Simulation summary

When RbBe2PuF8 (space group R32) is calculated with DFT (r2SCAN), the formation energy per atom is -3.61 eV/atom.
When CaLa3Mg2 (space group P4/mmm) is calculated with DFT (r2SCAN), the formation energy per atom is -0.06 eV/atom.
We ran DFT (r2SCAN) on CaPd2Ga2 (space group P4/nmm) and found that its formation energy per atom is -0.76 eV/atom.
We ran DFT (r2SCAN) on FeNi₂ZnC (space group P4/mmm) and found that its formation energy per atom is 0.00 eV/atom.
When C₁₁H₆ClN₄O₃Re (space group P1̄) is calculated with r²SCAN+rVV10, the formation energy per atom is -0.24 eV/atom.
We ran DFT (r2SCAN) on Y₃Cu₂Si₃ (space group Cmcm) and found that its formation energy per atom is -0.72 eV/atom.
When Ca₃Cu₂Ag₄ (space group C2/m) is calculated with DFT (r2SCAN), the formation energy per atom is -0.18 eV/atom.
When ordered AgGa₀.₅Al₁.₅ (space group P6₃/mmc) is calculated with DFT (r2SCAN), the formation energy per atom is 0.02 eV/atom.
We ran DFT (r2SCAN) on SrRh₅P₂ (space group Immm) and found that its formation energy per atom is -0.77 eV/atom.
When C₁₇H₁₈O₃ (space group P1̄) is calculated with r²SCAN+rVV10, the formation energy per atom is -0.17 eV/atom.
When KPbSnBr₅ (space group C2/c) is calculated with r²SCAN+rVV10, the formation energy per atom is -1.15 eV/atom.
When BaAg3In4 (space group P4/mmm) is calculated with DFT (r2SCAN), the formation energy per atom is -0.26 eV/atom.
We ran r²SCAN+rVV10 on C13H15NO6 (space group P21) and found that its formation energy per atom is -0.33 eV/atom.
We ran DFT (r2SCAN) on FeCo₂Ni₃ (space group P2₁/m) and found that its formation energy per atom is -0.01 eV/atom.
When MnNi₄ (space group I4/m) is calculated with DFT (r2SCAN), the formation energy per atom is -0.11 eV/atom.
We ran DFT (r2SCAN) on Li₃Ca₂PaSe₆ (space group C2/m) and found that its formation energy per atom is -1.79 eV/atom.
When BaOs₂O₆ (space group P3̄1m) is calculated with DFT (r2SCAN), the formation energy per atom is -1.67 eV/atom.
We ran DFT (r2SCAN) on Y₂Au₄Ga₃Ge (space group P4̄m2) and found that its formation energy per atom is -0.61 eV/atom.
When Mg₂Ag₇ (space group Cmcm) is calculated with DFT (r2SCAN), the formation energy per atom is -0.10 eV/atom.
We ran DFT (r2SCAN) on Y₃Pd₂Al₄ (space group C2/m) and found that its formation energy per atom is -0.75 eV/atom.
When Fr₂TaF₇ (space group C2/c) is calculated with DFT (r2SCAN), the formation energy per atom is -3.41 eV/atom.
When Sr₄Cu₂Zn₃ (space group C2/m) is calculated with DFT (r2SCAN), the formation energy per atom is -0.10 eV/atom.
We ran DFT (r2SCAN) on TlSrIO₆ (space group P3̄1c) and found that its formation energy per atom is -1.21 eV/atom.
When Zr6AlSn (space group P-6m2) is calculated with DFT (r2SCAN), the formation energy per atom is -0.34 eV/atom.